Crystal	Case	Functional	Remark	Result
hydroxylated α-Al2O3(0001), with 15.3 bridging OH per nm²	recoil ejection of OH from the surface, 8.56 eV of recoil energy imparted along the outward normal to the entire OH moiety, attached via 2 O–Al bonds with its O lying 0.86 Å beneath the topmost atom, 1.37 nm² simulation cell, 0 K, single run	r2SCAN molecular dynamics	the fragment may still share charge with the slab where its flight was stopped	maximum slab-atom displacement d_max as the OH clears the surface 1.39 Å
Si(110), with one H on each top Si atom	recoil ejection of SiH from the surface, kick 25° from the outward normal at a random open azimuth to the group SiH as a whole, which has 3 Si-Si bonds to the surface and whose Si lies 1.22 Å below the highest atom, 1.25 nm² cell at 0 K, one trajectory after a recoil of 11.61 eV	r2SCAN molecular dynamics	-	maximum slab-atom displacement d_max as the SiH clears the surface 1.44 Å
Si0.5Ge0.5(100)(2×1) with one H at each end of every dimer, after taking up 2.4 × 10¹⁴ HF/cm²	recoil ejection of SiF3 from the surface, T = 0 K, supercell area 1.22 nm², one trajectory following a 4.088 eV outward normal recoil of the whole SiF3 species, with its Si atom 1.01 Å deeper than the topmost atom and 1 Si–Ge bond to the surface	r2SCAN molecular dynamics	-	maximum slab-atom displacement d_max as the SiF3 clears the surface 0.59 Å